Calculated properties

compound, symmetry, functional, result
F6 Fr1 Ni1 V1, #74, r²SCAN+U, me* (DOS) 29 mₑ; 300 K effective density of conduction-band states NC 3.9e+21 cm⁻³; spacing of the two lowest conduction bands in the spin channel of the CBM 1.20 eV; mh* 42 mₑ; density of states effective mass of holes 26 mₑ; valence band effective density of states Nv at room temperature 3.3e+21 cm⁻³
Bi2 Ir1 Rh1 Zr2, #6, r²SCAN, me* (DOS) 0.24 mₑ; 300 K effective density of conduction-band states NC 3e+18 cm⁻³; E_CB2 − E_CB1 0.30 eV; mh* 0.56 mₑ; density of states effective mass of holes 1.7 mₑ; valence band effective density of states Nv at room temperature 5.4e+19 cm⁻³
Li2 O15 P2 U3, #141, r²SCAN, me* (DOS) 38 mₑ; 300 K effective density of conduction-band states NC 5.9e+21 cm⁻³; E_CB2 − E_CB1 0.00 eV; mh* 17 mₑ; density of states effective mass of holes 17 mₑ; valence band effective density of states Nv at room temperature 1.7e+21 cm⁻³
Br3 Sr1 Tl1, #11, r²SCAN+rVV10, me* (DOS) 0.62 mₑ; 300 K effective density of conduction-band states NC 1.2e+19 cm⁻³; E_CB2 − E_CB1 0.66 eV; mh* 2.1 mₑ; density of states effective mass of holes 4.9 mₑ; valence band effective density of states Nv at room temperature 2.7e+20 cm⁻³
Ba4SnI4, C2/m, r²SCAN+rVV10, me* (DOS) 0.54 mₑ; 300 K effective density of conduction-band states NC 1e+19 cm⁻³; E_CB2 − E_CB1 0.67 eV; mh* 1.2 mₑ; density of states effective mass of holes 2.4 mₑ; valence band effective density of states Nv at room temperature 9.2e+19 cm⁻³
Cl6 Tc1 Tl2, #164, r²SCAN+rVV10, me* (DOS) 4.9 mₑ; 300 K effective density of conduction-band states NC 2.7e+20 cm⁻³; spacing of the two lowest conduction bands in the spin channel of the CBM 0.02 eV; mh* 2.9 mₑ; density of states effective mass of holes 5.5 mₑ; valence band effective density of states Nv at room temperature 3.3e+20 cm⁻³
Pd1 Ru1 Sb2 Ti2, #122, r²SCAN, me* (DOS) 2.3 mₑ; 300 K effective density of conduction-band states NC 8.8e+19 cm⁻³; E_CB2 − E_CB1 0.00 eV; mh* 0.96 mₑ; density of states effective mass of holes 2.9 mₑ; valence band effective density of states Nv at room temperature 1.2e+20 cm⁻³
Ba2MnB6O12, R-3, r²SCAN+U, me* (DOS) 0.34 mₑ; 300 K effective density of conduction-band states NC 5.1e+18 cm⁻³; spacing of the two lowest conduction bands in the spin channel of the CBM 0.88 eV; spin splitting between the conduction band edges 0.10 eV; mh* 6.0 mₑ; density of states effective mass of holes 6.1 mₑ
Na3CeBr6, R3, r²SCAN+U, me* (DOS) 35 mₑ; 300 K effective density of conduction-band states NC 5.1e+21 cm⁻³; spacing of the two lowest conduction bands in the spin channel of the CBM 0.00 eV; spin splitting between the conduction band edges 0.85 eV; density of states effective mass of holes 24 mₑ; valence band effective density of states Nv at room temperature 3e+21 cm⁻³
C32H28Ag2F2N2O4, #2, r²SCAN+rVV10, me* (DOS) 6.1 mₑ; 300 K effective density of conduction-band states NC 3.8e+20 cm⁻³; E_CB2 − E_CB1 0.01 eV; mh* 48 mₑ; density of states effective mass of holes 11 mₑ; valence band effective density of states Nv at room temperature 9.4e+20 cm⁻³
Pm2 Rb3 Sc1 Te6, #12, r²SCAN+rVV10, me* (DOS) 1.5 mₑ; 300 K effective density of conduction-band states NC 4.5e+19 cm⁻³; E_CB2 − E_CB1 0.15 eV; mh* 0.52 mₑ; density of states effective mass of holes 0.95 mₑ; valence band effective density of states Nv at room temperature 2.3e+19 cm⁻³
Pu1 S6 Sc3, #11, r²SCAN, me* (DOS) 2.1 mₑ; 300 K effective density of conduction-band states NC 7.6e+19 cm⁻³; spacing of the two lowest conduction bands in the spin channel of the CBM 0.07 eV; mh* 6.7 mₑ; density of states effective mass of holes 8.3 mₑ; valence band effective density of states Nv at room temperature 6e+20 cm⁻³
H6 Sr2 Zn1, #164, r²SCAN, me* (DOS) 0.40 mₑ; 300 K effective density of conduction-band states NC 6.3e+18 cm⁻³; E_CB2 − E_CB1 2.59 eV; mh* 0.44 mₑ; density of states effective mass of holes 1.0 mₑ; valence band effective density of states Nv at room temperature 2.7e+19 cm⁻³
Ba1 O3, #41, r²SCAN, me* (DOS) 1.3 mₑ; 300 K effective density of conduction-band states NC 3.9e+19 cm⁻³; E_CB2 − E_CB1 0.25 eV; mh* 2.7 mₑ; density of states effective mass of holes 2.6 mₑ; valence band effective density of states Nv at room temperature 1.1e+20 cm⁻³
CdCoBr4, C2221, r²SCAN+U+rVV10, me* (DOS) 8.2 mₑ; 300 K effective density of conduction-band states NC 5.8e+20 cm⁻³; spacing of the two lowest conduction bands in the spin channel of the CBM 0.02 eV; mh* 5.0 mₑ; density of states effective mass of holes 7.0 mₑ; valence band effective density of states Nv at room temperature 4.6e+20 cm⁻³
Ba1 O8 P2 Pd1, #12, r²SCAN, me* (DOS) 4.4 mₑ; 300 K effective density of conduction-band states NC 2.3e+20 cm⁻³; E_CB2 − E_CB1 0.49 eV; mh* 4.0 mₑ; density of states effective mass of holes 6.5 mₑ; valence band effective density of states Nv at room temperature 4.2e+20 cm⁻³